First-principles data

Formula & Space group & System & Theory & Remark & Result \\
\hline
Mg3Pd4Sb & R-3m & neutral Mg vacancy (14-fold site), 32-atom cell & r²SCAN-L & - & near-Fermi-level density of states (DOS, window half-width ≈ 0.4 eV) 0.355 states/eV per atom \\
TaFeAs & Pnma & Sc substituting for Ta, 1 in 8 & r²SCAN+SOC & - & near-Fermi-level density of states (DOS, window half-width ≈ 0.4 eV) 0.538 states/eV per atom \\
YAuSi & P6$_3$/mmc, no. 194 & - & r2SCAN meta-GGA & - & near-Fermi-level density of states (DOS, window half-width ≈ 0.4 eV) 0.392 states/eV per atom \\
Mo6MnTe6 & C2/m & - & DFT (PBEsol) & not the ground state & near-Fermi-level density of states (DOS, window half-width ≈ 0.4 eV) 0.235 states/eV per atom; spin polarisation near the Fermi level -20.51 %; maximum spin magnetic moment on a single atom 4.567 Bohr magnetons \\